With r2SCAN, we obtain for the (110) surface of CoFe (Pm-3m) (4.0 Å film) a net magnetic moment of 2.35 μB per atom.
With RPBE+D3, we obtain for Li$_{4}$Mg$_{2}$AuGa(11-20) surface (R3m) (6.9 Å thick film) (remark: doubtful) a density of states within about 0.2 eV of the Fermi level of 0.494 states/eV per atom.
Calculations on ZnHgSeTe(11-20) surface (R3m) (6.4 Å thick film) with PBEsol+D3 (remark: doubtful: it includes the strain energy of another functional's geometry) yield a surface energy of 0.40 J/m².
With PBE, we obtain for a neutral S-on-Hf antisite in a sheet of HfS2 (36-atom cell) (remark: doubtful) an electron affinity of 4.94 eV.
Calculations on Sn2ZnO3 (P21/m) with PBE0@PBE yield a computed widest gap near the Fermi level of 1.913 eV and a computed gap between filled and empty levels of 1.913 eV.
With rVV10, we obtain for Ge$_{2}$Sc$_{2}$Te$_{5}$ (P-3m1) a density of 5.414 g/cm³, a mean distance to the nearest neighbour of 2.957 Å, a lattice constant a of 4.235 Å, a lattice constant c of 17.25 Å and a mean distance from Sc to its 3 nearest neighbours of 2.869 Å.
Calculations on InGa (Pm-3m) with PET-OMat-S (machine-learned potential) yield a volume of 23.6 Å³ per atom.
Calculations on Nb$_{2}$WCrN$_{2}$ (P4mm) with PBE yield a lattice constant a of 3.065 Å, a lattice constant c of 7.606 Å, a density of 10.45 g/cm³, a mean distance to the nearest neighbour of 2.119 Å and a shortest distance between two atoms of 2.014 Å.
With PBEsol, we obtain for LiSr$_{4}$Mg (I422) a density of states within about 0.4 eV of the Fermi level of 1.129 states/eV per atom.
With LDA, we obtain for an atomically thin sheet of TiMo$_{2}$VTe$_{8}$ (Pm) (layer number N = 1) (remark: doubtful) a work function of 5.03 eV.
Calculations on an atomically thin sheet of WMoS$_{2}$Se$_{2}$ (Cm) (5-layer) with r2SCAN+D3(BJ) yield an ionization potential of 5.20 eV.
Calculations on HfOs$_{2}$(10-10) surface (P6$_{3}$/mmc) (4.5 Å thick film) with PBE yield a surface energy of 2.73 J/m².
Calculations on ZnSnN$_{2}$(11-20) surface (R3m) (5.1 Å thick film) with MACE-MPA-0 (machine-learned potential) yield a surface energy of 1.21 J/m².
Calculations on a neutral Co antisite on the vanadium site in VMoCo$_{2}$Si$_{2}$ (P-4m2) (24-atom cell, chemical potentials of the pure elements) with WC (remark: doubtful: it includes the strain energy of another functional's geometry) yield a formation energy of 0.90 eV.
Calculations on Zn$_{2}$Ti$_{3}$O$_{8}$ (R-3m) with SevenNet-0 (machine-learned potential) yield a volume of 11.6 Å³ per atom.
With rev-vdW-DF2, we obtain for a neutral Ge-site vacancy in a sheet of GeSb$_{2}$Se$_{4}$ (28-atom simulation cell) (remark: doubtful) a work function of 5.04 eV.